DFT results

TiTa2V2B6 (Cmmm) / r²SCAN / small-sphere absorption in water over the 400–700 nm range: 13 μm²/μm³ / small-sphere absorption in water over the 700–1350 nm range: 4.8 μm²/μm³
MnRhVO6 (P-31c) / r2SCAN+U shifted to the HSE06 gap / index of refraction at 589 nm for light polarized perpendicular to the c-axis: 5.03 / refractive index along the c axis at 589 nm: 4.66